Simulation summary

the gas-phase abstraction YCl3 + CH3 → YCl2 + CH3Cl | transition-state theory with Eckart tunneling on ωB97M-V//ωB97X-D3(BJ) (remark: not checked against measurements) | log₁₀ of the second-order rate constant (cm³ molecule⁻¹ s⁻¹) in the infinite-pressure limit at 100 °C -32.0 | log₁₀ of the second-order rate constant (cm³ molecule⁻¹ s⁻¹) in the infinite-pressure limit at 200 °C -27.8 | log₁₀ of the second-order rate constant (cm³ molecule⁻¹ s⁻¹) in the infinite-pressure limit at 300 °C -25.1 | log₁₀ of the second-order rate constant (cm³ molecule⁻¹ s⁻¹) in the infinite-pressure limit at 400 °C -23.2
protonolysis channel of the gas-phase ScBr3 + CH3C(O)OH reaction leading to Sc(CH3C(O)O)Br2 + HBr | transition-state theory with Eckart tunneling on PW6B95-D3(BJ)//ωB97X-D3(BJ) (remark: the same calculation in ωB97M-V missed its lab check on rates; in ωB97M-V at 300 °C it's limited by collisions, so only an upper bound; overstated, as the saddle lies below the reactants) | log₁₀ of the second-order rate constant (cm³ molecule⁻¹ s⁻¹) in the infinite-pressure limit at 100 °C -9.5 | log₁₀ of the second-order rate constant (cm³ molecule⁻¹ s⁻¹) in the infinite-pressure limit at 200 °C -9.5 | log₁₀ of the second-order rate constant (cm³ molecule⁻¹ s⁻¹) in the infinite-pressure limit at 300 °C -9.5 | log₁₀ of the second-order rate constant (cm³ molecule⁻¹ s⁻¹) in the infinite-pressure limit at 400 °C -9.7
the gas-phase oxidative addition Rh(hfac)(CO) + CH3CH2I → Rh(C2H5)(hfac)I(CO), hfac: hexafluoroacetylacetonate | transition-state theory with Eckart tunneling on ωB97M-V//ωB97X-D3(BJ) (remark: this method missed its lab check on rates; overstated, as the saddle lies below the reactants; may be far slower at low pressure; backside and radical paths weren't searched) | log₁₀ of the second-order rate constant (cm³ molecule⁻¹ s⁻¹) in the infinite-pressure limit at 100 °C -11.1 | log₁₀ of the second-order rate constant (cm³ molecule⁻¹ s⁻¹) in the infinite-pressure limit at 200 °C -12.0 | log₁₀ of the second-order rate constant (cm³ molecule⁻¹ s⁻¹) in the infinite-pressure limit at 300 °C -12.7 | log₁₀ of the second-order rate constant (cm³ molecule⁻¹ s⁻¹) in the infinite-pressure limit at 400 °C -13.1
homogeneous gas reaction in which BBr3 and BCl3 swap ligands to yield BBr2Cl and BBrCl2 | transition-state theory with Eckart tunneling on PBE0-D3(BJ)//ωB97X-D3(BJ) (remark: not checked against measurements) | log₁₀ of the second-order rate constant (cm³ molecule⁻¹ s⁻¹) in the infinite-pressure limit at 100 °C -22.2 | log₁₀ of the second-order rate constant (cm³ molecule⁻¹ s⁻¹) in the infinite-pressure limit at 200 °C -20.6 | log₁₀ of the second-order rate constant (cm³ molecule⁻¹ s⁻¹) in the infinite-pressure limit at 300 °C -19.5 | log₁₀ of the second-order rate constant (cm³ molecule⁻¹ s⁻¹) in the infinite-pressure limit at 400 °C -18.7
homogeneous gas reaction in which RhH(CO)4 and In(CH3)3 swap ligands to yield Rh(CH3)(CO)4 and InH(CH3)2 | transition-state theory with Eckart tunneling on PBE0-D3(BJ)//ωB97X-D3(BJ) (remark: not checked against measurements; a far lower saddle may exist) | log₁₀ of the second-order rate constant (cm³ molecule⁻¹ s⁻¹) in the infinite-pressure limit at 100 °C -40.0 | log₁₀ of the second-order rate constant (cm³ molecule⁻¹ s⁻¹) in the infinite-pressure limit at 200 °C -34.8 | log₁₀ of the second-order rate constant (cm³ molecule⁻¹ s⁻¹) in the infinite-pressure limit at 300 °C -31.4 | log₁₀ of the second-order rate constant (cm³ molecule⁻¹ s⁻¹) in the infinite-pressure limit at 400 °C -29.0
protolysis of Ti(CH3CH(CH3)O)4 by HI in the gas phase, giving Ti(CH3CH(CH3)O)3I and CH3CH(CH3)OH | transition-state theory with Eckart tunneling on ωB97M-V//ωB97X-D3(BJ) (remark: this method missed its lab check on rates; overstated, as the saddle lies below the reactants; another path may be far faster) | log₁₀ of the second-order rate constant (cm³ molecule⁻¹ s⁻¹) in the infinite-pressure limit at 100 °C -10.7 | log₁₀ of the second-order rate constant (cm³ molecule⁻¹ s⁻¹) in the infinite-pressure limit at 200 °C -11.4 | log₁₀ of the second-order rate constant (cm³ molecule⁻¹ s⁻¹) in the infinite-pressure limit at 300 °C -11.8 | log₁₀ of the second-order rate constant (cm³ molecule⁻¹ s⁻¹) in the infinite-pressure limit at 400 °C -12.1
the gas-phase protolysis Hf(N(CH3)2)4 + CH3CH(CH3)OH → Hf(CH3CH(CH3)O)(N(CH3)2)3 + HN(CH3)2 | transition-state theory with Eckart tunneling on PBE0-D3(BJ)//ωB97X-D3(BJ) (remark: the same calculation in ωB97M-V missed its lab check on rates; overstated, as the saddle lies below the reactants) | log₁₀ of the second-order rate constant (cm³ molecule⁻¹ s⁻¹) in the infinite-pressure limit at 100 °C -10.3 | log₁₀ of the second-order rate constant (cm³ molecule⁻¹ s⁻¹) in the infinite-pressure limit at 200 °C -11.5 | log₁₀ of the second-order rate constant (cm³ molecule⁻¹ s⁻¹) in the infinite-pressure limit at 300 °C -12.3 | log₁₀ of the second-order rate constant (cm³ molecule⁻¹ s⁻¹) in the infinite-pressure limit at 400 °C -12.9
gas-phase silylation reaction W(CH3)6 + Si2H6 → W(SiH3)(CH3)5 + SiH3CH3 | transition-state theory with Eckart tunneling on r²SCAN-D4//ωB97X-D3(BJ) (remark: not checked against measurements; part of the path wasn't followed, so the barrier may be higher) | log₁₀ of the second-order rate constant (cm³ molecule⁻¹ s⁻¹) in the infinite-pressure limit at 100 °C -37.7 | log₁₀ of the second-order rate constant (cm³ molecule⁻¹ s⁻¹) in the infinite-pressure limit at 200 °C -33.3 | log₁₀ of the second-order rate constant (cm³ molecule⁻¹ s⁻¹) in the infinite-pressure limit at 300 °C -30.5 | log₁₀ of the second-order rate constant (cm³ molecule⁻¹ s⁻¹) in the infinite-pressure limit at 400 °C -28.5
the gas-phase protolysis MoO2I2 + (CH3)2NNH2 → MoO2(CH3N(CH3)NH)I + HI | transition-state theory with Eckart tunneling on PBE0-D3(BJ)//ωB97X-D3(BJ) (remark: the same calculation in ωB97M-V missed its lab check on rates) | log₁₀ of the second-order rate constant (cm³ molecule⁻¹ s⁻¹) in the infinite-pressure limit at 100 °C -16.2 | log₁₀ of the second-order rate constant (cm³ molecule⁻¹ s⁻¹) in the infinite-pressure limit at 200 °C -16.2 | log₁₀ of the second-order rate constant (cm³ molecule⁻¹ s⁻¹) in the infinite-pressure limit at 300 °C -16.2 | log₁₀ of the second-order rate constant (cm³ molecule⁻¹ s⁻¹) in the infinite-pressure limit at 400 °C -16.1
reaction of W(NH2)2F4 with NH3 to form W(NH2)3F3 and HF in the gas phase | transition-state theory with Eckart tunneling on PBE0-D3(BJ)//ωB97X-D3(BJ) (remark: the same calculation in ωB97M-V missed its lab check on rates) | log₁₀ of the second-order rate constant (cm³ molecule⁻¹ s⁻¹) in the infinite-pressure limit at 100 °C -24.4 | log₁₀ of the second-order rate constant (cm³ molecule⁻¹ s⁻¹) in the infinite-pressure limit at 200 °C -22.3 | log₁₀ of the second-order rate constant (cm³ molecule⁻¹ s⁻¹) in the infinite-pressure limit at 300 °C -20.9 | log₁₀ of the second-order rate constant (cm³ molecule⁻¹ s⁻¹) in the infinite-pressure limit at 400 °C -19.9
protolysis of Rh(C4H6)Cp with HI in the gas phase, yielding Rh(CH2CHCHCH2)I + CpH | transition-state theory with Eckart tunneling on PBE0-D3(BJ)//ωB97X-D3(BJ) (remark: the same calculation in ωB97M-V missed its lab check on rates) | log₁₀ of the second-order rate constant (cm³ molecule⁻¹ s⁻¹) in the infinite-pressure limit at 100 °C -21.6 | log₁₀ of the second-order rate constant (cm³ molecule⁻¹ s⁻¹) in the infinite-pressure limit at 200 °C -20.0 | log₁₀ of the second-order rate constant (cm³ molecule⁻¹ s⁻¹) in the infinite-pressure limit at 300 °C -18.9 | log₁₀ of the second-order rate constant (cm³ molecule⁻¹ s⁻¹) in the infinite-pressure limit at 400 °C -18.2
reaction of BBr2OH with H2O to form BBr(OH)2 and HBr in the gas phase | transition-state theory with Eckart tunneling on r²SCAN-D4//ωB97X-D3(BJ) (remark: the same calculation in ωB97M-V missed its lab check on rates) | log₁₀ of the second-order rate constant (cm³ molecule⁻¹ s⁻¹) in the infinite-pressure limit at 100 °C -16.2 | log₁₀ of the second-order rate constant (cm³ molecule⁻¹ s⁻¹) in the infinite-pressure limit at 200 °C -15.7 | log₁₀ of the second-order rate constant (cm³ molecule⁻¹ s⁻¹) in the infinite-pressure limit at 300 °C -15.3 | log₁₀ of the second-order rate constant (cm³ molecule⁻¹ s⁻¹) in the infinite-pressure limit at 400 °C -15.0
gas-phase oxidative addition Ir(Me-amd)(CO) + H2 → IrH2(Me-amd)(CO), Me-amd: N,N'-dimethylacetamidinate | transition-state theory with Eckart tunneling on r²SCAN-D4//ωB97X-D3(BJ) (remark: the same calculation in ωB97M-V missed its lab check on rates; in ωB97M-V at 300 °C it's limited by collisions, so only an upper bound; a lower saddle may exist; overstated, as the saddle lies below the reactants; may be far slower at low pressure) | log₁₀ of the second-order rate constant (cm³ molecule⁻¹ s⁻¹) in the infinite-pressure limit at 100 °C -8.8 | log₁₀ of the second-order rate constant (cm³ molecule⁻¹ s⁻¹) in the infinite-pressure limit at 200 °C -8.8 | log₁₀ of the second-order rate constant (cm³ molecule⁻¹ s⁻¹) in the infinite-pressure limit at 300 °C -8.7 | log₁₀ of the second-order rate constant (cm³ molecule⁻¹ s⁻¹) in the infinite-pressure limit at 400 °C -8.7
vapor-phase conversion of CuCl into CuH(GeH3)Cl via GeH4 oxidative addition | transition-state theory with Eckart tunneling on PBE0-D3(BJ)//ωB97X-D3(BJ) (remark: the same calculation in ωB97M-V missed its lab check on rates; needs a change of spin, so may be far slower; may be far slower at low pressure; a path in another spin may be far faster) | log10 k (k in cm³ molecule⁻¹ s⁻¹, 100 °C, triplet path, high-pressure limit) -41.7 | log10 k (k in cm³ molecule⁻¹ s⁻¹, 200 °C, triplet path, high-pressure limit) -35.1 | log10 k (k in cm³ molecule⁻¹ s⁻¹, 300 °C, triplet path, high-pressure limit) -30.8 | log10 k (k in cm³ molecule⁻¹ s⁻¹, 400 °C, triplet path, high-pressure limit) -27.7
homogeneous gas reaction in which HfCl4 and GeH4 swap ligands to yield HfHCl3 and GeH3Cl | transition-state theory with Eckart tunneling on PBE0-D3(BJ)//ωB97X-D3(BJ) (remark: not checked against measurements) | log₁₀ of the second-order rate constant (cm³ molecule⁻¹ s⁻¹) in the infinite-pressure limit at 100 °C -32.4 | log₁₀ of the second-order rate constant (cm³ molecule⁻¹ s⁻¹) in the infinite-pressure limit at 200 °C -28.3 | log₁₀ of the second-order rate constant (cm³ molecule⁻¹ s⁻¹) in the infinite-pressure limit at 300 °C -25.6 | log₁₀ of the second-order rate constant (cm³ molecule⁻¹ s⁻¹) in the infinite-pressure limit at 400 °C -23.6
gas-phase oxygen transfer Cu(hfac) + N2O → CuO(hfac) + N2, hfac: hexafluoroacetylacetonate | transition-state theory with Eckart tunneling on r²SCAN-D4//ωB97X-D3(BJ) (remark: the same calculation in ωB97M-V missed its lab check on rates; spin-contaminated; part of the path wasn't followed, so the barrier may be higher; needs a change of spin, so may be far slower; a far lower saddle may exist) | log10 of the high-pressure rate constant k∞ (cm³ molecule⁻¹ s⁻¹) on the singlet potential energy surface at T = 100 °C -17.7 | log10 of the high-pressure rate constant k∞ (cm³ molecule⁻¹ s⁻¹) on the singlet potential energy surface at T = 200 °C -16.6 | log10 of the high-pressure rate constant k∞ (cm³ molecule⁻¹ s⁻¹) on the singlet potential energy surface at T = 300 °C -15.9 | log10 of the high-pressure rate constant k∞ (cm³ molecule⁻¹ s⁻¹) on the singlet potential energy surface at T = 400 °C -15.4
gas-phase abstraction reaction of RhCl3 with GeH3 to give RhCl2 and GeH3Cl | transition-state theory with Eckart tunneling on r²SCAN-D4//ωB97X-D3(BJ) (remark: not checked against measurements; in ωB97M-V at 300 °C it's limited by collisions, so only an upper bound; a ground state's spin is unsure; needs a change of spin, so may be far slower; overstated, as the saddle lies below the reactants) | common logarithm of the second-order rate constant k∞ in cm³/(molecule·s) at 100 °C via the doublet pathway -9.5 | common logarithm of the second-order rate constant k∞ in cm³/(molecule·s) at 200 °C via the doublet pathway -9.5 | common logarithm of the second-order rate constant k∞ in cm³/(molecule·s) at 300 °C via the doublet pathway -9.4 | common logarithm of the second-order rate constant k∞ in cm³/(molecule·s) at 400 °C via the doublet pathway -9.4
the gas-phase oxidative addition Ir(acac)(cod) + CH4 → IrH(acac)(CH3)(cod), acac: acetylacetonate, cod: 1,5-cyclooctadiene | transition-state theory with Eckart tunneling on ωB97M-V//ωB97X-D3(BJ) (remark: this method missed its lab check on rates; may be far slower at low pressure) | log₁₀ of the second-order rate constant (cm³ molecule⁻¹ s⁻¹) in the infinite-pressure limit at 100 °C -31.0 | log₁₀ of the second-order rate constant (cm³ molecule⁻¹ s⁻¹) in the infinite-pressure limit at 200 °C -27.2 | log₁₀ of the second-order rate constant (cm³ molecule⁻¹ s⁻¹) in the infinite-pressure limit at 300 °C -24.6 | log₁₀ of the second-order rate constant (cm³ molecule⁻¹ s⁻¹) in the infinite-pressure limit at 400 °C -22.8
gas-phase metathesis of Nb(CH3)3Cl2 with SiH3N(CH3)2 to form Nb(N(CH3)2)(CH3)3Cl and SiH3Cl | transition-state theory with Eckart tunneling on r²SCAN-D4//ωB97X-D3(BJ) (remark: not checked against measurements) | log₁₀ of the second-order rate constant (cm³ molecule⁻¹ s⁻¹) in the infinite-pressure limit at 100 °C -26.5 | log₁₀ of the second-order rate constant (cm³ molecule⁻¹ s⁻¹) in the infinite-pressure limit at 200 °C -24.4 | log₁₀ of the second-order rate constant (cm³ molecule⁻¹ s⁻¹) in the infinite-pressure limit at 300 °C -22.9 | log₁₀ of the second-order rate constant (cm³ molecule⁻¹ s⁻¹) in the infinite-pressure limit at 400 °C -21.9
gas-phase reaction Mo(MeCp)(CO)(NO) + Si(OH)(CH3)(OSiH3)2 → MoH(OSi(CH3)(OSiH3)2)(MeCp)(CO)(NO), second reactant: a molecular model of a silanol beside a methyl; surface modeled: a low-k organosilicate | transition-state theory with Eckart tunneling on PBE0-D3(BJ)//ωB97X-D3(BJ) (remark: not checked against measurements; overstated, as the saddle lies below the reactants) | log₁₀ of the second-order rate constant (cm³ molecule⁻¹ s⁻¹) in the infinite-pressure limit at 100 °C -11.6 | log₁₀ of the second-order rate constant (cm³ molecule⁻¹ s⁻¹) in the infinite-pressure limit at 200 °C -12.9 | log₁₀ of the second-order rate constant (cm³ molecule⁻¹ s⁻¹) in the infinite-pressure limit at 300 °C -13.7 | log₁₀ of the second-order rate constant (cm³ molecule⁻¹ s⁻¹) in the infinite-pressure limit at 400 °C -14.2
gas-phase protolysis Ti(N(CH3)2)4 + (CH3)2NNH2 → Ti(CH3N(CH3)NH)(N(CH3)2)3 + HN(CH3)2 | transition-state theory with Eckart tunneling on ωB97M-V//ωB97X-D3(BJ) (remark: this method missed its lab check on rates) | log₁₀ of the second-order rate constant (cm³ molecule⁻¹ s⁻¹) in the infinite-pressure limit at 100 °C -21.8 | log₁₀ of the second-order rate constant (cm³ molecule⁻¹ s⁻¹) in the infinite-pressure limit at 200 °C -20.8 | log₁₀ of the second-order rate constant (cm³ molecule⁻¹ s⁻¹) in the infinite-pressure limit at 300 °C -20.1 | log₁₀ of the second-order rate constant (cm³ molecule⁻¹ s⁻¹) in the infinite-pressure limit at 400 °C -19.5
homogeneous gas reaction in which SiH3Br and AlH3 swap ligands to yield SiH4 and AlH2Br | transition-state theory with Eckart tunneling on ωB97M-V//ωB97X-D3(BJ) (remark: not checked against measurements; overstated, as the saddle lies below the reactants) | log₁₀ of the second-order rate constant (cm³ molecule⁻¹ s⁻¹) in the infinite-pressure limit at 100 °C -13.5 | log₁₀ of the second-order rate constant (cm³ molecule⁻¹ s⁻¹) in the infinite-pressure limit at 200 °C -13.3 | log₁₀ of the second-order rate constant (cm³ molecule⁻¹ s⁻¹) in the infinite-pressure limit at 300 °C -13.1 | log₁₀ of the second-order rate constant (cm³ molecule⁻¹ s⁻¹) in the infinite-pressure limit at 400 °C -13.0
gas-phase protolysis Ti(NH2)CpCl2 + NH3 → Ti(NH2)2CpCl + HCl | transition-state theory with Eckart tunneling on ωB97M-V//ωB97X-D3(BJ) (remark: this method missed its lab check on rates) | log₁₀ of the second-order rate constant (cm³ molecule⁻¹ s⁻¹) in the infinite-pressure limit at 100 °C -22.4 | log₁₀ of the second-order rate constant (cm³ molecule⁻¹ s⁻¹) in the infinite-pressure limit at 200 °C -20.5 | log₁₀ of the second-order rate constant (cm³ molecule⁻¹ s⁻¹) in the infinite-pressure limit at 300 °C -19.3 | log₁₀ of the second-order rate constant (cm³ molecule⁻¹ s⁻¹) in the infinite-pressure limit at 400 °C -18.4
reaction of Ta(OH)I4 with H2O to form Ta(OH)2I3 and HI in the gas phase | transition-state theory with Eckart tunneling on PBE0-D3(BJ)//ωB97X-D3(BJ) (remark: the same calculation in ωB97M-V missed its lab check on rates) | log₁₀ of the second-order rate constant (cm³ molecule⁻¹ s⁻¹) in the infinite-pressure limit at 100 °C -14.9 | log₁₀ of the second-order rate constant (cm³ molecule⁻¹ s⁻¹) in the infinite-pressure limit at 200 °C -14.7 | log₁₀ of the second-order rate constant (cm³ molecule⁻¹ s⁻¹) in the infinite-pressure limit at 300 °C -14.5 | log₁₀ of the second-order rate constant (cm³ molecule⁻¹ s⁻¹) in the infinite-pressure limit at 400 °C -14.4